Calculated properties

Pb2SSe, sheet; GGA-PBEsol; average two-dimensional elastic modulus E_2D 48.09 N/m
phosphorus, freestanding sheet; r²SCAN; average two-dimensional elastic modulus E_2D 60.52 N/m
antimony sulfide, freestanding sheet; optB88-vdW; average two-dimensional elastic modulus E_2D 70.32 N/m
ordered Zr₀.₅Ti₀.₅PCl, freestanding sheet; CHGNet 0.3.0 (machine-learned potential); average two-dimensional elastic modulus E_2D 37.10 N/m
Cu2SO4, sheet; PET-OMAD-S (machine-learned potential); average two-dimensional elastic modulus E_2D 35.10 N/m
MoTe2, sheet; WC; average two-dimensional elastic modulus E_2D 85.96 N/m
lead(II) bromide, freestanding sheet; SevenNet-0 (machine-learned potential); average two-dimensional elastic modulus E_2D 11.47 N/m
hafnium diselenide, freestanding sheet; DFT-LDA; average two-dimensional elastic modulus E_2D 71.51 N/m